1. vapor-phase conversion of CuCl into CuH(OH)Cl via H2O oxidative addition: CCSD(T)//ωB97X-D3(BJ) (remark: the same calculation in ωB97M-V missed its lab check on activation energies; its basis overbinds saddles with such heavy atoms, so the barrier is probably too low) H(TS) − H(separated reactants) at 298 K on the triplet (S = 1) surface 290.5 kJ mol⁻¹
2. gas-phase reaction Si(CH3)3(OC(CF3)(CHC(CF3)(O))) → Hhfac + Si(CH2)(CH3)2, Hhfac: hexafluoroacetylacetone (enol): r²SCAN-D4//ωB97M-V (remark: the same calculation in ωB97M-V missed its lab check on main-group barriers; the saddle lies below the separated products) ΔH‡_298 (single step) 277.4 kJ mol⁻¹